First-principles data

CoNi2Al2 (space group R-3m) by HSE -> magnetic moment 0.31 μB per atom
Er (space group P63/mmc), (0001) surface, 8.6 Å film by r²SCAN (remark: doubtful) -> magnetic moment 3.37 μB per atom
TlMnCl3 (space group Pnma), (001) surface, 14.4 Å film by r²SCAN+rVV10 -> magnetic moment 1.00 μB per atom
VSnS4 (space group Pmn21) by r²SCAN+rVV10 -> magnetic moment 0.17 μB per atom
Fe3Co (space group P4/nmm), (100) surface, 5.6 Å film by r²SCAN -> magnetic moment 2.69 μB per atom
Ir5Co (space group P-62m) by r²SCAN (remark: not the ground state) -> magnetic moment 0.50 μB per atom
NaErCl4 (space group P2/c), (001) surface, 10.2 Å film by GGA-PBEsol -> magnetic moment 0.50 μB per atom
FeCoPt4Ni2 (space group I4/mmm), (100) surface, 5.7 Å film by GGA-PBEsol -> magnetic moment 0.98 μB per atom